DFT results

optB88-vdW//rev-vdW-DF2 run on the reaction PF3* → PF2* + F* on Si-terminated Mo3Si(110) (remark: not checked against measurements) finished: reaction energy (each species adsorbed separately) = -0.16 eV
ωB97M-V//r2SCAN+rVV10 run on amorphous WO3 slab with a surface OH density of 4.1 per nm², modeling the native oxide on tungsten, reaction O-H* + MoO2Cl2 → O-MoOCl2(OH)*, 1.46 nm² cell (remark: not checked against measurements; one patch of a glass that a learned potential made) finished: reaction energy (from the separated reactants to the adsorbed products) = -0.69 eV
RPBE//r2SCAN+rVV10 run on clean (100) surface of TiN, reaction OctPO3H2 → C8H18O3P* + H* (by O-H scission, with the H going to the surface's N; OctPO3H2 = octylphosphonic acid), 1.78 nm² cell (remark: not checked against measurements) finished: reaction energy (from the separated reactants to the adsorbed products) = -0.30 eV
optB88-vdW//rev-vdW-DF2 run on elementary step CH2CHCH2* → CH2CHCH* + H* on the Si-terminated (011) surface of PtSi (axes b < a < c) (remark: not checked against measurements) finished: reaction energy (each species adsorbed separately) = -0.44 eV
optB88-vdW//r2SCAN+rVV10 run on bare Mo(110), reaction Mo(cht)(CO)3 → Mo(cht)(CO)3* (between the inhibitors; Mo(cht)(CO)3 = tricarbonyl(cycloheptatriene)molybdenum) at a full inhibitor layer of bis(dimethylamino)dimethylsilane (bound by SiMe2(NMe2)2 → SiC6H17N2* + ½ H2; 2.0 per nm²), 1.54 nm² cell (remark: not checked against measurements; the inhibitors move aside, over an unknown barrier) finished: reaction energy (from the separated reactants to the adsorbed products) = -2.34 eV
optB88-vdW//rev-vdW-DF2 run on the reaction SiHF* → SiH* + F* on Si-terminated C49-TiSi2(021) (axes a < c < b) (remark: not checked against measurements) finished: reaction energy (each species adsorbed separately) = -0.19 eV
r2SCAN+rVV10//rev-vdW-DF2 run on reaction of adsorbed TiF4 with adsorbed H to give adsorbed TiF3 and adsorbed HF on Al-terminated γ-TiAl(110) (remark: this method puts whole depositions too far uphill; the energy of spin polarization is rev-vdW-DF2's; the slab's lower magnetic state isn't used) finished: reaction energy (each species adsorbed separately) = 2.87 eV
r2SCAN+rVV10//rev-vdW-DF2 run on dissociation of adsorbed SiBr2N(CH3)2 into adsorbed N(CH3)2 and SiBr2 on the Si-terminated (112) surface of tetragonal MoSi2 (remark: not checked against measurements) finished: reaction energy (each species adsorbed separately) = 0.18 eV
rev-vdW-DF2 run on the reaction Hacac* → acac* + H* on Ir(111), Hacac: acetylacetone (enol), acac: acetylacetonate (remark: not checked against measurements) finished: reaction energy (each species adsorbed separately) = -0.11 eV
RPBE//r2SCAN+rVV10 run on Si(111), with one F on each top Si atom, etch step (*Si)3SiF + F2(g) → (*Si)2SiF2 + *SiF (F2 breaking the Si-Si back bond), 1.15 nm² cell (remark: not checked against measurements) finished: reaction energy (from the separated reactants to the product) = -5.57 eV
optB88-vdW//r2SCAN+rVV10 run on a-SiO2 slab with 4.1 surface OH per nm², reaction MoF6 → MoF5* + F* at a full inhibitor layer of acetic acid (bound by AcOH + OH* → C2H3O2* + H2O; 3.4 per nm²), less one molecule per cell,, 1.45 nm² cell (remark: not checked against measurements; one patch of a glass that a learned potential made; the slab has a lower form) finished: reaction energy (from the separated reactants to the adsorbed products) = -0.08 eV
ωB97M-V//r2SCAN+rVV10 run on otherwise H-covered 4H-SiC(000-1) with bilayer steps, reaction SiH2Cl* + H* → SiH2* + HCl(g) (elimination from an adsorbed fragment; the group's Cl leaves with the other site's H, and its Si atom bonds to that site) at an atom of a step's edge and the lower terrace's nearest (Si-SiH2Cl and C-H), 2.62 nm² cell (remark: not checked against measurements) finished: reaction energy (to the separated products) = 1.78 eV, reaction energy (to the adsorbed products, before desorption) = 1.51 eV, desorption energy of the gaseous product = 0.27 eV
RPBE//rev-vdW-DF2 run on the reaction O2* → 2 O* on Ni(111) (remark: not checked against measurements) finished: reaction energy (each species adsorbed separately) = -3.09 eV
RPBE//rev-vdW-DF2 run on loss of one F atom from adsorbed SiClF to the surface, forming SiCl* and F*, on Si-terminated TaSi2(10-12) (remark: not checked against measurements) finished: reaction energy (each species adsorbed separately) = -0.27 eV
r2SCAN+rVV10//rev-vdW-DF2 run on reaction Ir(acac)3* → Ir(acac)2* + acac* on Si-terminated IrSi(011) (axes b < a < c), acac: acetylacetonate (remark: this method puts whole depositions too far uphill) finished: reaction energy (each species adsorbed separately) = -3.69 eV
optB88-vdW//r2SCAN+rVV10 run on a-HfO2 slab with 6.7 surface OH per nm², reaction [C4H9S]* + HfCp2Cl2 → Cl* + [C4H9S]Hf(C5H5)2Cl (HfCp2Cl2 = dichlorobis(cyclopentadienyl)hafnium) at a full inhibitor layer of butanethiol (bound by BuSH + OH* → C4H9S* + H2O; 3.3 per nm²), less one molecule per cell,, 1.19 nm² cell (remark: not checked against measurements; one patch of a glass that a learned potential made) finished: reaction energy (from the separated reactants to the separated products) = 0.66 eV
rev-vdW-DF2 run on reaction Ru(CH2CHCHCH2)(PhEt)* + O* → Ru(CH2CHCHCH2)* + cyclo[C(CH2CH3)(O)CHCHCHCHCH]* on Ru(0001), PhEt: ethylbenzene (remark: this method puts whole depositions too far uphill) finished: reaction energy (each species adsorbed separately) = 0.36 eV
r2SCAN+rVV10//rev-vdW-DF2 run on reaction SiCl2I2* → SiClI2* + Cl* on Ru/Si-terminated CsCl-type RuSi(110) (remark: not checked against measurements) finished: reaction energy (each species adsorbed separately) = -1.23 eV
optB88-vdW//rev-vdW-DF2 run on Langmuir–Hinshelwood reaction of Ta(NH)Br5* with H* yielding Ta(NH)Br4* and HBr* on N-terminated epsilon-TaN(10-11) (remark: this method puts whole depositions too far uphill) finished: reaction energy (each species adsorbed separately) = -0.10 eV
RPBE//rev-vdW-DF2 run on the reaction Al(CH3)2* + CoCl2* → Al(CH3)2Cl* + CoCl* on Al/Co-terminated CoAl(110) (remark: this method puts whole depositions too far uphill; the program warned about an electronic state) finished: reaction energy (each species adsorbed separately) = -0.62 eV
optB88-vdW//r2SCAN+rVV10 run on β-Si3N4(0001) with 6.0 OH and 6.0 NH per nm², reaction O-H* + Ru(acac)3 → O-Ru(acac)2* + Hacac (Ru(acac)3 = tris(acetylacetonato)ruthenium), 1.50 nm² cell (remark: not checked against measurements; the slab has a lower form) finished: reaction energy (from the separated reactants to the adsorbed products) = -1.12 eV, reaction energy (from the separated reactants to the separated products) = 0.31 eV, desorption energy of the gaseous product = 1.43 eV
r2SCAN on r2SCAN+rVV10 geometries run on amorphous organosilicate dielectric (SiCOH) averaging 0.33 methyl groups per silicon atom (simulated as Si30C10O55H30), reaction Si-O + H2O → Si-OH + H-O of one molecule with one Si-O bond, at one 1.64 Å bond picked for a low transition state, with the attacked Si bonded to 3 O and 1 C, and the leaving O to 2 Si at an angle of 124° to the bond (remark: the same calculation in r2SCAN+rVV10 missed its lab check on reaction energies; the glass is a bond-switching model) finished: reaction energy (from the free gas and the empty glass, negative if favourable) = -0.18 eV
HSE06-D3(BJ)//r2SCAN+rVV10 run on chlorinated α-Al2O3(0001) surface with 5.1 terminal Cl/nm² and 5.1 bridging OH/nm², etch step *AlCl + *OH + HF(g) + HF(g) → *AlCl-F + HF(g) + H2O(g) (HF turning OH into H2O, with a second HF as the proton's relay), 1.37 nm² cell (remark: not checked against measurements; the product is barely a minimum) finished: reaction energy (from the separated reactants to the adsorbed products, before desorption) = 0.60 eV
r2SCAN+rVV10//rev-vdW-DF2 run on the reaction CHCHCHCHC* → CHCHCH* + CHC* on Al/Ir-terminated IrAl(110) (remark: not checked against measurements) finished: reaction energy (each species adsorbed separately) = -0.22 eV